{"compound": "K/Ta co-doped perovskite CaTiO3 (2 K_Ca + 2 Ta_Ti per 8 f.u.)", "system": "one quasirandom cell, free-standing (stress-free), SG Cc (No. 9)", "method": "LDA", "remark": "not checked against measurements", "theoretical energy band gap [eV]": 2.36}
{"compound": "*RuCl2(CO)3 + *AlCl3 → *RuCl(CO)3 + *AlCl4 on the mixed Al/Ru-terminated RuAl(110) surface", "method": "harmonic transition-state theory on rev-vdW-DF2", "remark": "this method missed its lab check on barriers; a much lower path may exist", "log10 of the forward rate constant in s⁻¹ at 200 °C, per site at unit coverages": -5.1, "log10 of the forward rate constant in s⁻¹ at 300 °C, per site at unit coverages": -2.0, "log10 of the forward rate constant in s⁻¹ at 400 °C, per site at unit coverages": 0.2, "log10 of the reverse reaction rate per site in s⁻¹ at unit coverages and 300 °C": -3.0}
{"compound": "bare C54-TiSi2(001)", "system": "surface Ti atom (bonded to 8 Si, and to Cl of the adsorbate; 0.1 Å above the adsorbate-free surface's top heavy atom; one of 4 alike) beside reacted GeCl4 (split into Ge (on Si) and 4 × Cl (on Ti)), coverage 0.64 per nm²", "method": "RPBE ΔSCF on r2SCAN+rVV10 geometries", "remark": "its lab check passed, but had no case like this; the thin slab distorts; the surface is metastable, as it has a lower form; its calibration, in a metal, may not carry over; other products may be lower", "Ti 2p3/2 BE (vs. EF, one-point calibration to experiment) [eV]": 454.21}
{"compound": "transition state for O diffusion into Co/Si-terminated CoSi2(110)", "system": "weakest-bound O_ads of 4 per cell (4.9 atoms nm⁻²), between its minimum-energy sites on the surface and in the first 2.15 Å below, coadsorbates staying on the surface", "method": "rev-vdW-DF2", "largest shift in a host atom's position caused by all oxygen atoms in the cell [Å]": 0.61, "host-lattice strain energy per cell due to all O atoms [eV]": 2.53}
{"compound": "CH3OH(ads) on PF3-precovered Rh(111) with a PF3 areal density of 3.0 × 10^14 cm⁻²", "system": "in-plane cell area 1.01 nm²", "method": "RPBE//rev-vdW-DF2", "remark": "the same calculation in rev-vdW-DF2 missed its lab check on clean surfaces", "adsorption energy (negative values indicate binding) [eV]": -0.02, "E_ads − E_ads(clean surface), positive if weaker [eV]": 0.00}
{"compound": "OH-covered SiO2 (101) surface (α-cristobalite model) with 4.9 (Si-O)3Si-OH groups per nm²", "system": "etch step (*O)3SiF + HF(g) + HF(g) → (*O)2SiF2 + *OH + HF(g) (HF breaking the Si-O back bond, with a second HF as the proton's relay), surface area of 1.63 nm² per cell", "method": "ωB97M-V//r2SCAN+rVV10 with a CCSD(T) cluster correction", "remark": "r2SCAN+rVV10 missed its lab check on barriers", "activation energy Ea, referenced to the adsorbed state [eV]": 1.67, "ETS − E_separated reactants [eV]": 0.55, "ETS − E_products(ads) [eV]": 0.72}
{"compound": "bare GaAs(110)", "system": "reaction H2O → OH* + H* (dissociative adsorption), 1.35 nm² cell", "method": "transition-state theory on r2SCAN+rVV10", "remark": "this method missed its lab check on barriers", "log₁₀ of the first-order rate constant for reaction from the adsorbed state, in s⁻¹, at 400 °C": 2.8}
{"compound": "Si–O bond cleavage in the borosilicate glass cluster model Si(OH)3–OB(OH)3⁻ by aqueous H2PO4⁻", "system": "extra explicit waters: 3, etchant: 1 M, mechanism: associative, path: alternative to the lowest found", "method": "LC-ωPBE-D3(BJ)/SMD//B3LYP-D4", "remark": "this method missed its lab check; continuum solvation is poor at so high a charge", "Gibbs free energy barrier at 25 °C (largest rise from the reactants or any preceding minimum) [kJ mol⁻¹]": 56.7}